Calculated properties

crystal  space group  method  result
tetragonal Mg3Ag2In  #123  SG4  formation energy from the elements -0.19 eV/atom
rhombohedral Mg2SeTe  #160  r2SCAN+rVV10  average volume per atom 29.6 Å^3/atom